Computed values

crystal	system	method	remark	result
AbA/CaC/AbA-stacked 3-layer MoS2	site letters run upward, anions uppercase, external field D/ε0 measured along the upward normal, nuclei fixed, step = V_above − V_below in vacuum once the external field's own potential is taken out	DFT-LDA	not checked against measurements	electrostatic potential step at D/ε_0 = 2 V/nm 3120.1 mV
amorphous SiO2 with 4.1 OH per nm², carrying the product of Ru(chd)(CO)3 → Ru(chd)(CO)2* + CO	reaction Ru(chd)(CO)2* + H2 → Ru(chd)(CO)(H2)* + CO (with the co-reactant's H-H bond parted), 1.45 nm² supercell, gas pressure 10 Pa	transition-state theory on rev-vdW-DF2//r2SCAN+rVV10	not checked against measurements; a higher saddle may lie on the way; one patch of a glass that a learned potential made; the precursor's own reaction is doubtful; the slab has a lower form	common logarithm of the forward reaction rate coefficient (per second, from the adsorbed state) at 250 °C -3.1
a-SiN:H ([H] = 20 at.%, cell composition Si44N62H26)	reaction Si-H + CH3OH → Si-OCH3 + H2 of one molecule with one Si-H bond, single 1.47 Å bond chosen as typical, d(Si–H) = 1.47 Å and d(Si–N) = 1.69, 1.70, 1.71 Å at the attacked Si, leaving H coordinated to 1 Si	r2SCAN on r2SCAN+rVV10 geometries	not checked against measurements; the glass is a bond-switching model	energy of the pre-reaction complex relative to the gas-phase molecule and the bare glass -0.54 eV
the reaction AlCl3* → AlCl2* + Cl* on Al/Co-terminated CoAl(110)	-	RPBE//rev-vdW-DF2	it probably has a faster way to split; DFT didn't follow the whole path	activation energy from the adsorbed reactant 0.48 eV; E_a,app (from the gas-phase reactant) -0.49 eV